First-principles data

When a surface Al atom (bonded to 4 O, and to C of the adsorbate; 1.6 Å below the adsorbate-free surface's top heavy atom) beside intact adsorbed MgCp2 on OH-terminated amorphous Al<sub>2</sub>O<sub>3</sub> (7.2 OH nm⁻²) (coverage 0.90 × 10¹⁴ cm⁻²) is calculated with HSE06 ΔSCF on r²SCAN+rVV10 geometries (remark: its lab check passed, but had no case like this; one small patch, and a learned potential made the glass; the surface is metastable, as it has a lower form; partly dissociated, with a bond stretched by over 18%; its calibration, in a metal, may not carry over; a bond of the surface opens), the core-level Al 2p3/2 binding energy (from the vacuum level of the adsorbate-free surface, calibrated to one measured line) is 79.27 eV.